DFT results

* Mg2B (P-3m1, trigonal), (10-11)-oriented surface, Mg termination above Mg and B: r2SCAN work function 3.69 eV